Simulation summary

DFT-r2SCAN gives Cs2Ce2O5 (C2/m) a shortest Ce–O bond length of 1.97 angstrom and a shortest Cs–O bond length of 2.96 angstrom.
r2SCAN+rVV10 predicts that KNaHgTe2 (I-4m2) has a shortest Hg–Te bond length of 2.96 angstrom, a shortest Na–Te bond length of 2.96 angstrom and a shortest K–Te bond length of 3.82 angstrom.